Computed values

orthorhombic KAu2PSe4 (I222) (pressure: 1.5 GPa) was studied in SOGGA (remark: without LO-TO splitting), where its highest phonon wavenumber at q = 0 (without LO–TO splitting) equals 417 1/cm.